DFT results

When a neutral Kr interstitial in SrRuIrO6 (P312) (27-atom cell) is calculated with r2SCAN meta-GGA (remark: doubtful), the net magnetic moment of the simulation cell (spin only) is 3 μ_B and the maximum site-projected spin moment is 1.405 μ_B.
We ran SCAN on P substituting for Sb in Bi3SbS2Te4 (Pm) (1 in 4) (remark: doubtful: it includes the strain energy of another functional's geometry) and found that its energy of substitution is 0.60 eV.
When Cd substituting for Zn (site 1 of 4) in Zn6SeTe5 (Pmm2) (1 in 12) is calculated with r2SCAN meta-GGA, the energy of substitution is 0.10 eV.
We ran HSE06 hybrid DFT on Sb_{Sc} (site 1 of 2) in orthorhombic Sc2S3 (scandium sulfide) (Fddd, #70) (1 of 16 replaced) and found that its cell parameter a is 7.425 Å, its lattice parameter b is 10.48 Å, its lattice parameter c is 22.28 Å, its average distance from the dopant site to its 6 nearest neighbors is 2.689 Å and its relative change in mean atomic volume is 1.572 %.
When V_{Si}[0] in tetragonal Ta4AlSi (tantalum aluminum silicide) (P4/mcc, #124) (supercell of 24 atoms) is calculated with DFT (PBEsol), the average DOS within approximately ±0.4 eV of the Fermi level is 0.632 states/eV per atom.
We ran r2SCAN meta-GGA on trigonal YSc4InN6 (yttrium scandium indium nitride) (P3m1, #156) and found that its calculated max. energy gap near EF is 0.779 eV and its calculated occupied-unoccupied gap is 0.779 eV.
When monoclinic Pd-Au-Sn compound Pd8AuSn2 (C2/m, #12) is calculated with DFT (PBEsol), the enthalpy of formation is -0.36 eV atom⁻¹.
When Li substituting for Ag in SrAu2Ag2 (I4/mmm) (1 in 10) is calculated with HSE06 hybrid DFT, the energy of substitution is -0.62 eV.
We ran PBEsol+DMFT on Ir_{Co} (site 1 of 3) in rhombohedral Co-Pd compound Co6Pd (R-3m, #166) (x_Ir = 16.7%) and found that its maximum long-time d-shell magnetic moment in the paramagnetic phase is 1.159 μ_B and its max. d-shell μ_inst is 1.743 μ_B.
We ran HSEsol on the (11-20) face of hexagonal Ru-Ir-Co compound Ru2IrCo (P-6m2, #187) (film 5.3 angstroms in thickness) and found that its electron work function is 4.59 eV.
When trigonal Ba3ZrFe2O9 (barium zirconium iron oxide) (P-3m1, #164) is calculated with PET-OMat-S (machine-learned potential), the G_VRH is 73.46 GPa, the Young's modulus (Voigt–Reuss–Hill average) is 183.6 GPa, the C11 is 231.7 GPa, the C12 is 74.79 GPa, the C13 is 62.33 GPa and the C33 is 236.6 GPa.
We ran DFT (PBEsol) on hexagonal ordered V2In0.5Ga0.5C (P-6m2, #187) and found that its average volume per atom is 12.3 Å^3/atom.